Formula  Space group  System  Functional  Remark  Result
a-InZnO (In:Zn = 1:1)  -  H atom (neighbours Zn at 1.70 Å (which has 3 O), In at 2.15 Å (5 O), In at 2.24 Å (5 O); nearest O at 2.68 and 2.70 Å) at an O vacancy holding two H (charge +2; as one H on metal and a hydroxyl; the missing O was bonded to 3 In and 1 Zn; nearest metals Zn at 1.9 Å, In at 2.2 Å, In at 2.2 Å, In at 2.7 Å and Zn at 3.3 Å)  LAK on r²SCAN geometries  such values missed their lab check, which had only other elements; a learned potential made the glass; the structure isn't a minimum in HSE06  ²H C_Q 0.038 MHz; η_Q 0.54
anatase TiO2  I41/amd  interstitial Al  r²SCAN with HSE06 band edges  a lower state may be missing; a further charge may be stable  most positive stable charge 3 e; lowest value of q among the stable charge states 0.00 e